Simulation summary

C15 ZrIr2
functional: r2SCAN, harmonic
lowest optical phonon at Γ (negative if imaginary) by r2SCAN: -86 cm⁻¹
highest phonon at Γ without the LO shift by r2SCAN: 250 cm⁻¹
lowest phonon among the waves that double the cell (negative if imaginary) by r2SCAN: -81 cm⁻¹
most imaginary phonon (negative, or 0 if there is none) by r2SCAN: -86 cm⁻¹
top of the phonon spectrum by r2SCAN: 250 cm⁻¹

Li6Ba2Mg in #12
functional: r2SCAN+rVV10, harmonic
lowest optical phonon at Γ (negative if imaginary) by r2SCAN: 58 cm⁻¹
highest phonon at Γ without the LO shift by r2SCAN: 318 cm⁻¹
lowest phonon among the waves that double the cell (negative if imaginary) by r2SCAN: 21 cm⁻¹
most imaginary phonon (negative, or 0 if there is none) by r2SCAN: 0 cm⁻¹
top of the phonon spectrum by r2SCAN: 318 cm⁻¹
mean phonon frequency by r2SCAN: 164 cm⁻¹

Sc5Zr4N10 in C2/m
functional: r2SCAN, harmonic
lowest optical phonon at Γ (negative if imaginary) by r2SCAN: 94 cm⁻¹
highest phonon at Γ without the LO shift by r2SCAN: 621 cm⁻¹
lowest phonon among the waves that double the cell (negative if imaginary) by r2SCAN: 72 cm⁻¹
most imaginary phonon (negative, or 0 if there is none) by r2SCAN: 0 cm⁻¹
top of the phonon spectrum by r2SCAN: 678 cm⁻¹
mean phonon frequency by r2SCAN: 369 cm⁻¹

Sr3Al3N5 in P-1
functional: r2SCAN, harmonic
lowest optical phonon at Γ (negative if imaginary) by r2SCAN: 71 cm⁻¹
highest phonon at Γ without the LO shift by r2SCAN: 794 cm⁻¹
lowest phonon among the waves that double the cell (negative if imaginary) by r2SCAN: 51 cm⁻¹
most imaginary phonon (negative, or 0 if there is none) by r2SCAN: 0 cm⁻¹
top of the phonon spectrum by r2SCAN: 818 cm⁻¹
mean phonon frequency by r2SCAN: 376 cm⁻¹

MoZn in #227
functional: r2SCAN, harmonic
lowest optical phonon at Γ (negative if imaginary) by r2SCAN: 76 cm⁻¹
highest phonon at Γ without the LO shift by r2SCAN: 310 cm⁻¹
lowest phonon among the waves that double the cell (negative if imaginary) by r2SCAN: 48 cm⁻¹
most imaginary phonon (negative, or 0 if there is none) by r2SCAN: 0 cm⁻¹
top of the phonon spectrum by r2SCAN: 319 cm⁻¹
mean phonon frequency by r2SCAN: 170 cm⁻¹

BaGaN in #129
functional: r2SCAN, harmonic
lowest optical phonon at Γ (negative if imaginary) by r2SCAN: -21 cm⁻¹
highest phonon at Γ without the LO shift by r2SCAN: 680 cm⁻¹
lowest phonon among the waves that double the cell (negative if imaginary) by r2SCAN: -36 cm⁻¹
most imaginary phonon (negative, or 0 if there is none) by r2SCAN: -36 cm⁻¹
top of the phonon spectrum by r2SCAN: 688 cm⁻¹

Pd3Pb2Te in #63
functional: r2SCAN, harmonic
lowest optical phonon at Γ (negative if imaginary) by r2SCAN: 25 cm⁻¹
highest phonon at Γ without the LO shift by r2SCAN: 183 cm⁻¹
lowest phonon among the waves that double the cell (negative if imaginary) by r2SCAN: 23 cm⁻¹
most imaginary phonon (negative, or 0 if there is none) by r2SCAN: 0 cm⁻¹
top of the phonon spectrum by r2SCAN: 184 cm⁻¹
mean phonon frequency by r2SCAN: 94 cm⁻¹

Ag2BeSnSe4 in #82
functional: r2SCAN, harmonic
lowest optical phonon at Γ (negative if imaginary) by r2SCAN: 28 cm⁻¹
highest phonon at Γ without the LO shift by r2SCAN: 456 cm⁻¹
lowest phonon among the waves that double the cell (negative if imaginary) by r2SCAN: 28 cm⁻¹
most imaginary phonon (negative, or 0 if there is none) by r2SCAN: 0 cm⁻¹
top of the phonon spectrum by r2SCAN: 477 cm⁻¹
mean phonon frequency by r2SCAN: 163 cm⁻¹

CdZnTe2 in #122
functional: r2SCAN+rVV10, harmonic
lowest optical phonon at Γ (negative if imaginary) by r2SCAN: 40 cm⁻¹
highest phonon at Γ without the LO shift by r2SCAN: 182 cm⁻¹
lowest phonon among the waves that double the cell (negative if imaginary) by r2SCAN: 33 cm⁻¹
most imaginary phonon (negative, or 0 if there is none) by r2SCAN: 0 cm⁻¹
top of the phonon spectrum by r2SCAN: 197 cm⁻¹
mean phonon frequency by r2SCAN: 115 cm⁻¹

Mg18Hg17SnS36 in C2
functional: r2SCAN, harmonic
lowest optical phonon at Γ (negative if imaginary) by r2SCAN: 11 cm⁻¹
highest phonon at Γ without the LO shift by r2SCAN: 375 cm⁻¹
most imaginary phonon (negative, or 0 if there is none) by r2SCAN: 0 cm⁻¹
top of the phonon spectrum by r2SCAN: 380 cm⁻¹
mean phonon frequency by r2SCAN: 194 cm⁻¹
ratio of the lowest phonon gap's upper edge to its lower (1 if there is no gap) by r2SCAN: 1.05

NaAgBi in #187
functional: r2SCAN+rVV10, harmonic
lowest optical phonon at Γ (negative if imaginary) by r2SCAN: 51 cm⁻¹
highest phonon at Γ without the LO shift by r2SCAN: 149 cm⁻¹
lowest phonon among the waves that double the cell (negative if imaginary) by r2SCAN: -17 cm⁻¹
most imaginary phonon (negative, or 0 if there is none) by r2SCAN: -17 cm⁻¹
top of the phonon spectrum by r2SCAN: 179 cm⁻¹

ZrOTe in P4/nmm
functional: r2SCAN+rVV10, harmonic
lowest optical phonon at Γ (negative if imaginary) by r2SCAN: 74 cm⁻¹
highest phonon at Γ without the LO shift by r2SCAN: 552 cm⁻¹
lowest phonon among the waves that double the cell (negative if imaginary) by r2SCAN: 21 cm⁻¹
most imaginary phonon (negative, or 0 if there is none) by r2SCAN: 0 cm⁻¹
top of the phonon spectrum by r2SCAN: 605 cm⁻¹
mean phonon frequency by r2SCAN: 245 cm⁻¹

Mg16Cd7SnTe8Se16 in Pm
functional: r2SCAN, harmonic
lowest optical phonon at Γ (negative if imaginary) by r2SCAN: 32 cm⁻¹
highest phonon at Γ without the LO shift by r2SCAN: 312 cm⁻¹
lowest phonon among the waves that double the cell (negative if imaginary) by r2SCAN: 21 cm⁻¹
most imaginary phonon (negative, or 0 if there is none) by r2SCAN: 0 cm⁻¹
top of the phonon spectrum by r2SCAN: 317 cm⁻¹
mean phonon frequency by r2SCAN: 156 cm⁻¹

Ba3Lu2O6 in I4/mmm
functional: r2SCAN, harmonic
lowest optical phonon at Γ (negative if imaginary) by r2SCAN: 54 cm⁻¹
highest phonon at Γ without the LO shift by r2SCAN: 579 cm⁻¹
lowest phonon among the waves that double the cell (negative if imaginary) by r2SCAN: -32 cm⁻¹
most imaginary phonon (negative, or 0 if there is none) by r2SCAN: -32 cm⁻¹
top of the phonon spectrum by r2SCAN: 670 cm⁻¹

Ga2GeTe in #122
functional: r2SCAN, harmonic
lowest optical phonon at Γ (negative if imaginary) by r2SCAN: 61 cm⁻¹
highest phonon at Γ without the LO shift by r2SCAN: 292 cm⁻¹
lowest phonon among the waves that double the cell (negative if imaginary) by r2SCAN: 48 cm⁻¹
most imaginary phonon (negative, or 0 if there is none) by r2SCAN: 0 cm⁻¹
top of the phonon spectrum by r2SCAN: 295 cm⁻¹
mean phonon frequency by r2SCAN: 151 cm⁻¹

Zr2BN in Cmcm
functional: r2SCAN, harmonic
lowest optical phonon at Γ (negative if imaginary) by r2SCAN: 128 cm⁻¹
highest phonon at Γ without the LO shift by r2SCAN: 728 cm⁻¹
lowest phonon among the waves that double the cell (negative if imaginary) by r2SCAN: 71 cm⁻¹
most imaginary phonon (negative, or 0 if there is none) by r2SCAN: 0 cm⁻¹
top of the phonon spectrum by r2SCAN: 751 cm⁻¹
mean phonon frequency by r2SCAN: 356 cm⁻¹

YTaGe in #129
functional: r2SCAN+rVV10, harmonic
lowest optical phonon at Γ (negative if imaginary) by r2SCAN: 118 cm⁻¹
highest phonon at Γ without the LO shift by r2SCAN: 220 cm⁻¹
lowest phonon among the waves that double the cell (negative if imaginary) by r2SCAN: 46 cm⁻¹
most imaginary phonon (negative, or 0 if there is none) by r2SCAN: 0 cm⁻¹
top of the phonon spectrum by r2SCAN: 224 cm⁻¹
mean phonon frequency by r2SCAN: 158 cm⁻¹

Y16SiC7S8 in #2
functional: r2SCAN, harmonic
lowest optical phonon at Γ (negative if imaginary) by r2SCAN: 103 cm⁻¹
highest phonon at Γ without the LO shift by r2SCAN: 495 cm⁻¹
lowest phonon among the waves that double the cell (negative if imaginary) by r2SCAN: 61 cm⁻¹
most imaginary phonon (negative, or 0 if there is none) by r2SCAN: 0 cm⁻¹
top of the phonon spectrum by r2SCAN: 515 cm⁻¹
mean phonon frequency by r2SCAN: 237 cm⁻¹

Heusler Pd2HfAl
functional: r2SCAN, harmonic
lowest optical phonon at Γ (negative if imaginary) by r2SCAN: 74 cm⁻¹
highest phonon at Γ without the LO shift by r2SCAN: 238 cm⁻¹
lowest phonon among the waves that double the cell (negative if imaginary) by r2SCAN: 36 cm⁻¹
most imaginary phonon (negative, or 0 if there is none) by r2SCAN: 0 cm⁻¹
top of the phonon spectrum by r2SCAN: 266 cm⁻¹
mean phonon frequency by r2SCAN: 134 cm⁻¹

Ti2CuSi2 in #127
functional: r2SCAN, harmonic
lowest optical phonon at Γ (negative if imaginary) by r2SCAN: 115 cm⁻¹
highest phonon at Γ without the LO shift by r2SCAN: 502 cm⁻¹
lowest phonon among the waves that double the cell (negative if imaginary) by r2SCAN: -54 cm⁻¹
most imaginary phonon (negative, or 0 if there is none) by r2SCAN: -54 cm⁻¹
top of the phonon spectrum by r2SCAN: 502 cm⁻¹

NbReSi in #46
functional: r2SCAN, harmonic
lowest optical phonon at Γ (negative if imaginary) by r2SCAN: 25 cm⁻¹
highest phonon at Γ without the LO shift by r2SCAN: 490 cm⁻¹
lowest phonon among the waves that double the cell (negative if imaginary) by r2SCAN: -33 cm⁻¹
most imaginary phonon (negative, or 0 if there is none) by r2SCAN: -33 cm⁻¹
top of the phonon spectrum by r2SCAN: 491 cm⁻¹